Compound	Space group	System	Theory	Remark	Result
CdHgZn2Te4	Pmm2	Al substituting for Zn, 1 in 8	DFT-LDA	doubtful: it includes the strain energy of another functional's geometry	substitution energy 0.56 eV
rhombohedral Sr3CaAl8	No. 160	Ba dopant on a Sr site (Ba_Sr) (next to 12 Al, 3 Ca and 1 Sr), 1 in 12	r²SCAN+SOC	-	density of states within about 0.4 eV of the Fermi level 0.503 states/eV per atom
tetragonal Ba5Bi2O2	No. 123	neutral vacant O site (Va_O), 36-atom cell	r²SCAN+rVV10	doubtful: the moment doesn't fit the electron count, so bands are partly filled on this k-mesh	net spin moment of the cell 1.452 μB; largest spin moment on one atom 0.034 μB
NbMo3S3Se5	Cm	-	r²SCAN+D3(BJ)	-	density of states within about 0.4 eV of the Fermi level 0.314 states/eV per atom
trigonal Sc3HfSn2C2(11-20)	No. 156	8.3 Å film	hybrid DFT (HSE06)	-	density of states within about 0.2 eV of the Fermi level 0.260 states/eV per atom
monoclinic Y3BiTe2	No. 12	-	DFT (r2SCAN)	-	lattice constant a 7.618 Å; lattice constant b 13.18 Å; lattice constant c 4.406 Å; density 6.726 g/cm³; mean distance to the nearest neighbour 3.105 Å; β of the conventional cell 125.3 °
Zr2N2Te	P-3m1	Ta substituting for Zr, 1 in 12	BEEF-vdW	doubtful: it includes the strain energy of another functional's geometry	substitution energy 1.86 eV
Sc3Au3Zn2Sn	Amm2	-	hybrid DFT (HSE06)	-	volume 19.0 Å³/atom
tetragonal TiAu8	No. 139	Cu dopant on an Au site (Cu_Au) (next to 11 Au and 1 Ti), 1 in 24	DFT (r2SCAN)	-	substitution energy 0.05 eV
Ba2NiSbO6	Fm-3m	Sn substituting for Sb, 1 in 4	r²SCAN+SOC	-	density of states within about 0.4 eV of the Fermi level 0.190 states/eV per atom
TiTaAl	-	(10-10) surface slab, about 8 Å thick	hybrid DFT (HSE06)	-	computed band gap 0.00 eV
TaNbC2	P2/m	neutral Nb vacancy (site 2 of 2), 24-atom cell, from the pure elements	DFT (PBEsol)	-	defect formation energy 4.86 eV
orthorhombic LuNiAl2(001)	No. 63	13.5 Å film	DFT-LDA	-	density of states within about 0.2 eV of the Fermi level 0.593 states/eV per atom
monoclinic TiSn2PtSe8	No. 10	neutral vacant Se site (Va_Se) (next to 1 Sn and 2 Ti), 24-atom cell, from the pure elements	SOGGA11	doubtful: it includes the strain energy of another functional's geometry	defect formation energy 0.98 eV
tetragonal YGeS	No. 139	-	DFT (PBEsol)	-	density of states within about 0.4 eV of the Fermi level 0.375 states/eV per atom
orthorhombic Ti4Ag3Au5	No. 44	-	PET-OMat-S (machine-learned potential)	-	energy of formation -0.22 eV/atom